H adsorbed on clean Si(111)-2×2 (adatom and rest-atom structure), 7.8 atoms/nm², reaction 1/2 H2(g) → H(surface), A = 1.53 nm² per surface cell / HSE06//r²SCAN+rVV10 (remark: r2SCAN+rVV10 missed its lab check on metals; a rebuilt layer, which a real surface needn't reach) / average ΔE of reaction over the coverage range from zero to the present coverage: -0.98 eV / ΔEr averaged over the coverage interval starting at 5.2 nm⁻² and ending at this coverage: -0.95 eV
W segregant at the N-terminated Rh(111)/TiN(111) coincidence interface, solute coverage 1 atom per 1.00 nm², 16:13 coincidence cell, 13.9° rotation, TiN strained -0.4% and -0.4% / DFT (r2SCAN) (remark: not checked against measurements; an idealized interface, with no sites tried inside the TiN; the host has moments that may be an artifact) / ΔE_seg^s, bulk Rh substitutional site → Rh fracture surface (negative if segregation is favored): -0.30 eV
dissociation of an isolated ZnCl(NSi2H6) molecule into Zn(NSi2H6) and Cl⁻ upon capture of a free electron / CCSD(T)//ωB97X-D3(BJ) (remark: not checked against measurements) / 0 K thermochemical threshold energy: 1.06 eV
clean Cu(111) surface, reaction RuO4 → RuO4* (between the inhibitors) at a full inhibitor layer of benzotriazole (bound by benzotriazole → C6H4N3* + ½ H2; 4.7 per nm²), less one molecule per cell,, slab cell with a surface area of 1.48 nm² / optB88-vdW//r²SCAN+rVV10 (remark: not checked against measurements; the adsorbed precursor is ionized, so this holds only at about one per cell; the inhibitors move aside, over an unknown barrier; the top may be a constrained point on the way into the layer) / ETS − EIS, with the adsorbed state as initial state (IS): 0.22 eV
β-phase Si3N4(0001) with surface group densities of 6.0 nm⁻² (NH2) and 6.0 nm⁻² (NH), reaction N-H* + N-Hf(NH2)3* → (N)2Hf(NH2)2* + NH3 (condensation; following N-H* + HfCl4 → N-HfCl3* + HCl and then N-HfCl3* + NH3 → N-HfCl2(NH2)* + HCl and then N-HfCl2(NH2)* + NH3 → N-HfCl(NH2)2* + HCl and then N-HfCl(NH2)2* + NH3 → N-Hf(NH2)3* + HCl; the grafted Hf is bonded to one N and two NH2 of the surface), lateral cell area of 1.50 nm² / transition-state theory on RPBE//r²SCAN+rVV10 (remark: not checked against measurements) / log10 k (k in s⁻¹) at 100 °C: 10.6 / log10 k (k in s⁻¹) at 200 °C: 11.1 / log10 k (k in s⁻¹) at 300 °C: 11.4 / log10 k (k in s⁻¹) at 400 °C: 11.6
cubic RuAl (Pm-3m), unsupported 0.78-nm-thick nanosheet with (111) faces, made, thickness 9 atomic layers, two Al-terminated surfaces, plus an ordered top-side Cl adlayer, areal density 6.5 at./nm², T = 300 K, I ∥ [10-1], resolved by atomic-sphere weights / DFT (r2SCAN) / ballistic conductance projected onto layer 6 from the top (Ru), normalised to the total: 14.5 % / ballistic conductance projected onto layer 7 from the top (Al), normalised to the total: 0.9 % / ballistic conductance projected onto layer 8 from the top (Ru), normalised to the total: 30.1 % / ballistic conductance projected onto layer 9 from the top (Al), normalised to the total: 2.6 %
CH3CH2CH3/CoAl(110) with mixed Al/Co termination / detailed balance with unit sticking on rev-vdW-DF2 (remark: this method missed its lab check on binding energies) / log10 k_des (s⁻¹) at 200 °C: 11.8 / log10 k_des (s⁻¹) at 300 °C: 12.3 / log10 k_des (s⁻¹) at 400 °C: 12.7
amorphous InGaZnO4 of low density (4.75 g/cm³), Zn atom (bonded to 3 O; to 4 O without the defect; 2.55 Å from the defect) at an O vacancy holding two H (charge +2; as one H on metal and a hydroxyl; the missing O was bonded to 2 In and 1 Zn; nearest metals In at 2.0 Å, Zn at 2.5 Å, Zn at 2.8 Å, Zn at 3.7 Å and Ga at 4.0 Å) / DFT (r2SCAN) (remark: not checked against measurements; a learned potential made the glass; includes a lasting rearrangement of the glass; without the cell's charged background, about 0.2 eV higher per unit of positive charge; with the core hole its sign may differ) / initial-state ΔBE(Zn 1s) vs. the Zn mean in the defect-free film: 0.73 eV / defect-induced initial-state shift in the Zn 1s binding energy of the same atom: 0.62 eV
orthorhombic SrPtSn (Pnma), r2SCAN-optimized geometry with lattice parameters b < a < c / r²SCAN + Boltzmann transport with a constant mean free path (remark: not checked against measurements) / orbital contribution to the transverse MR ratio (3-axis avg., B·λ = 100 T·nm): 2.1 % / orbital contribution to the transverse MR ratio (3-axis avg., B·λ = 1000 T·nm): 51 % / orbital Δρ/ρ (B ∥ I, three-axis average, Bℓ = 100 T nm): 0.96 % / orbital Δρ/ρ (B ∥ I, three-axis average, Bℓ = 1000 T nm): 19 %
the reaction [RhCl(CO)2]2(g) + SiHCl3(g) + 2 H2(g) → Rh2Si(s) + 4 CO(g) + 5 HCl(g) / RPBE//rev-vdW-DF2 (remark: this method missed its lab check, putting depositions too far uphill) / electronic energy change of the reaction, ΔE: 3.35 eV / reaction Gibbs energy at 200 °C with all gaseous species at partial pressures of 1 bar: -0.26 eV / reaction Gibbs energy at 300 °C with all gaseous species at partial pressures of 1 bar: -0.96 eV / reaction Gibbs energy at 400 °C with all gaseous species at partial pressures of 1 bar: -1.65 eV
HMe-amd adsorbed on Rh(111), HMe-amd: N,N'-dimethylacetamidine / detailed balance with unit sticking on optB88-vdW//rev-vdW-DF2 (remark: the same calculation in rev-vdW-DF2 missed its lab check on binding energies) / log10 k_des (s⁻¹) at 200 °C: -1.0 / log10 k_des (s⁻¹) at 300 °C: 2.6 / log10 k_des (s⁻¹) at 400 °C: 5.2
the gas-phase reaction NH3 + cyclo[OSiH2OSiH2OSiH2] → NH2SiH2OSiH2OSiH2OH, second reactant: a molecular model of a siloxane ring of three Si; surface modeled: silica / ωB97X-D3(BJ) / singlet TS entropy relative to isolated reactants (T = 298 K, p = 1 bar): -140.7 J/(mol K) / zero-point energy of the singlet transition state relative to the separated reactants: 4.0 kJ mol⁻¹